Q: What does r2SCAN give for an O atom (neighbours Ga at 1.97 Å (which has 4 O), Zn at 2.04 Å (4 O), Zn at 2.09 Å (4 O), In at 2.17 Å (4 O); 3.3 Å from the defect) at an O vacancy holding one H (charge 0; as H on metal; the missing O was bonded to 2 In, 1 Ga and 1 Zn; nearest metals Ga at 2.1 Å, In at 2.2 Å, Zn at 2.3 Å, In at 2.3 Å and Zn at 3.3 Å) in am-InGaZnO4 (remark: a learned potential made the glass; the structure isn't a minimum in HSE06; it may ionize in a larger cell; this form is never the stable one in HSE06)?
A: The s-like net spin within the atom's PAW radius is 0.006 electrons and the p-orbital spin population in the atom's PAW sphere is 0.044 electrons.